- AmCl₄ (P1̄, #2): r2SCAN+rVV10 electron mass 7° off the [101̄] direction 33 m_e, electron mass 15° off the [11̄1] direction 39 m_e
- Br₆CdCs₂H₂ (C2/m, #12): r2SCAN+rVV10 electron effective mass along b 0.32 m_e, effective mass of electrons at an angle of 12° to the crystallographic c axis 0.43 m_e, electron effective mass m* along a direction tilted 12° from the reciprocal axis a* 0.49 m_e
- F₈HgInLi₂ (I4̄m2, #119): r2SCAN in-plane (ab) electron effective mass 5.2 m_e
- GeLaMnO₅ (P1̄, #2): r2SCAN+U effective mass of electrons at an angle of 3° to the crystallographic c axis 1.1 m_e, effective mass of electrons at an angle of 19° to the crystallographic b axis 10 m_e
- Li₂Ni₃O₈Rh (C2/m, #12): r2SCAN+U effective mass of electrons at an angle of 3° to the crystallographic c axis 0.82 m_e, electron effective mass along b 1.6 m_e, electron effective mass m* along a direction tilted 3° from the reciprocal axis a* 31 m_e
- BiRbSSe (R3m, #160): r2SCAN+rVV10 in-plane (ab) electron effective mass 0.17 m_e, electron effective mass along the c axis 1.7 m_e
- Br₅ClK₂Re (I4mm, #107): r2SCAN+rVV10 in-plane (ab) electron effective mass 1.9 m_e, electron effective mass along the c axis 1.0 m_e
- strontium niobium oxynitride (Ima2, #46): r2SCAN effective mass of electrons along the crystallographic a axis 0.43 m_e, electron effective mass along the c axis 0.64 m_e, electron effective mass along b 0.99 m_e
- NaO₆Pb₂Sc (R3, #146): r2SCAN in-plane (ab) electron effective mass 0.47 m_e, electron effective mass along the c axis 0.39 m_e
- C₁₈H₁₃BrS (P1̄, #2): r2SCAN+rVV10 electron mass 21° off the [101̄] direction 6.3 m_e, electron mass 2° off the [101] direction 10 m_e
- K₃Ni₂O₄ (P2₁/m, #11): r2SCAN+U electron effective mass along b 9.9 m_e, electron mass 12° off the [101] direction 18 m_e
- Gd3AcV4O16 (C222): r2SCAN effective mass of electrons along the crystallographic a axis 1.1 m_e, electron effective mass along b 1.4 m_e, electron effective mass along the c axis 1.4 m_e